DFT results

crystal	space group	system	functional	result
Zn5Na2S6	P-4m2, #115	-	r2SCAN+rVV10	share of the equilibrium shape on its main form of face 44 %; flatness of the equilibrium shape 1.77; elongation of the equilibrium shape 1; formation energy of a 5 nm particle -0.927 eV per atom
GaGe3	I-42d	-	r2SCAN+rVV10	bulk modulus 67 GPa
CaSr2O3	P-3m1, #164	-	evGW0 from r2SCAN	least direct gap by evGW0 6.30 eV
Sc2MnSe2S2	Cm, #8	-	HSE	calculated least direct gap 1.77 eV
Rh2Ge3Te3	P-1, #2	-	r2SCAN+rVV10	shear modulus 53 GPa; Young's modulus 134 GPa
ZnCa2Sb2	I-42d, #122	(100) slab	r2SCAN+rVV10	ionization potential 3.91 eV
Li4Cd2SnGeO8	Pm	-	HSEsol	energy of formation -1.77 eV per atom
BeZnS2	Pmn2_1, #31	-	HSE	calculated band gap 4.37 eV